Simulation summary

Within PBE0-D3(BJ) on r²SCAN+rVV10 geometries, the reaction Sr-O + H2O → Sr-OH + H-O of one molecule with one Sr-O bond in SrTiO3 with an amorphous structure (for the bond with the lowest-energy transition state found) (remark: barely checked against measurements; a learned potential made the glass; probably about 0.2 eV too low, to judge by coupled cluster on molecules; the search is unsure in glasses with a metal; the attacked bond doesn't fully break) is found to have a barrier height from the molecule's lowest-energy configuration adjacent to the bond of 0.03 eV.
Within ωB97M-V//ωB97X-D3(BJ), the gas-phase dissociation ZrCl2(NMe2)2⁺ → ZrCl2(NMe2) + NMe2⁺ (remark: not checked against measurements; a ground state's spin is unsure; the ion is taken intact, though it has a lower isomer) is found to have a reaction energy for dissociation at 0 K of 4.74 eV.
Within r²SCAN, ordered C-for-N substitution (1 per 8 N sites) in aluminum nitride [#186] (wurtzite structure, neutral Al8N7C cell of symmetry Cm, in shear on (10-10) along [-12-10], other stresses relaxed) (remark: the cell distorts with no load, and only one orientation of that was followed) is found to have an E_strain at shear strain γ = 1.4% of 0.7 meV per atom, an E_strain at shear strain γ = 3.5% of 4.5 meV per atom, an E_strain at shear strain γ = 7% of 18.0 meV per atom, an E_strain at shear strain γ = 10.5% of 40.2 meV per atom, an E_strain at shear strain γ = 14% of 70.1 meV per atom and an E_strain at shear strain γ = 17.5% of 106.1 meV per atom.
Within scalar-relativistic ωB97M-V, a single gas-phase pair of neutral Ba and Bi atoms (zero of energy at infinitely separated atoms, lowest electronic state obtained) (remark: not checked against measurements) is found to have a potential energy of interaction with the atoms 0.4 Å apart of 9635.4 eV, a potential energy of interaction with the atoms 0.45 Å apart of 6798.6 eV, a potential energy of interaction with the atoms 0.5 Å apart of 4952.8 eV, a potential energy of interaction with the atoms 0.6 Å apart of 2746.9 eV, a potential energy of interaction with the atoms 0.7 Å apart of 1605.5 eV and a potential energy of interaction with the atoms 0.8 Å apart of 991.7 eV.
The reaction HfCp(NMe2)3 → Hf(C5H5)(NMe2)2* + NMe2* (HfCp(NMe2)3 = (cyclopentadienyl)tris(dimethylamido)hafnium) at a full inhibitor layer of pyridine (bound by pyridine → C5H4N* + ½ H2; 4.7 per nm²), less one molecule per cell, on bare W(110) (1.48 nm² cell, gas at 10 Pa) was studied in transition-state theory on r²SCAN+rVV10 (remark: not checked against measurements; a structure isn't fully relaxed; from a constrained structure, not a true saddle; the inhibitors move aside, over an unknown barrier; with estimated vibrations), where its log10 A (s⁻¹), reaction from the adsorbed state, 250 °C equals 8.2 and its log10 k_fwd (k_fwd in s⁻¹, adsorbed reactant) at 250 °C equals -22.6.
LuRh3B2 [#191] (relaxed using the r2SCAN functional) was studied in r²SCAN+SOC, where its product of bulk resistivity and electron mean free path for current along a, with constant mean free path equals 31.8 ×10⁻¹⁶ Ω m², its ρ₀λ product along c (constant mean free path approximation) equals 5.76 ×10⁻¹⁶ Ω m² and its constant-mean-free-path ρλ (harmonic mean over the three principal axes) equals 12.7 ×10⁻¹⁶ Ω m².
Within optB88-vdW//rev-vdW-DF2, the reaction Cu(acac)2* + O* → Cu(CH3C(O)CHC(CH2)O)(acac)* + OH* on Cu(111) (acac: acetylacetonate) (remark: this method puts whole depositions too far uphill) is found to have a reaction energy relative to isolated adsorbed species, without coadsorbate interactions of -0.31 eV.
The band of the symmetric C-H stretch of CH3 bonded to C (one mode per cell) at the reacting site after the step EtSH → SEt* + H* (EtSH dissociates at a bond to H) on bare Ru(0001) (1.0 nm² cell) was studied in r²SCAN+rVV10 (remark: such values missed their lab check in r2SCAN+rVV10; the product may have lower forms), where its harmonic frequency equals 3012 cm⁻¹, its Morse estimate of the anharmonic vibrational wave number equals 2883 cm⁻¹ and its harmonic wavenumber after deuteration (H → D) equals 2163 cm⁻¹.
Within r²SCAN, an O atom (bonded to 4 In; 2.40 Å from the defect) at an O vacancy holding two H (charge 0; as two H on metals; the missing O was bonded to 4 In; nearest metals In at 2.0 Å, In at 2.2 Å, In at 2.3 Å, In at 2.6 Å and In at 3.7 Å) in glassy In2O3 (remark: not checked against measurements; a learned potential made the glass; with the core hole its sign may differ) is found to have an initial-state O 1s core-level binding energy shift relative to the O average in the defect-free film of 0.18 eV and a change in the atom's initial-state O 1s binding energy on introducing the defect of -0.09 eV.
The removal of one surface atom as NiCl2(g) on NiAl(110) surface carrying 4.3 adsorbed chlorine atoms per nm², with no adsorbates beforehand (cell area 0.92 nm²) was studied in rev-vdW-DF2//r²SCAN+rVV10 (remark: not checked against measurements; an upper bound), where its ΔE_rem (minimum over sites found, any ligands supplied by the surface) equals 4.26 eV.
Within r²SCAN, an O atom (bonded to 1 Ga and 2 Zn; 3.75 Å from the defect) at interstitial H (charge +1; as a hydroxyl; nearest metals Zn at 2.4 Å, In at 2.5 Å, Zn at 2.8 Å, Zn at 2.9 Å and Ga at 3.2 Å) in low-density a-InGaZnO4 (ρ = 4.75 g/cm³) (remark: not checked against measurements; a learned potential made the glass; includes a lasting rearrangement of the glass; without the cell's charged background, about 0.2 eV higher per unit of positive charge; with the core hole its sign may differ) is found to have an initial-state O 1s core-level binding energy shift relative to the O average in the defect-free film of -0.09 eV and a change in the atom's initial-state O 1s binding energy on introducing the defect of 0.04 eV.
Within r²SCAN ΔSCF on r²SCAN+rVV10 geometries, a C atom (in C6H6N; bonded to N and 2 C) of the adsorbed product of the step OH* + aniline → NHPh* + H2O on hydroxylated anatase TiO2(001) surface (4.7 terminal OH/nm²) (adsorbed at an areal density of 0.78/nm²) (remark: the real surface's full reconstruction is left out; the product may have lower forms) is found to have a C 1s binding energy (referenced to the vacuum level of the adsorbate-free surface, calibrated to one measured line) of 290.71 eV.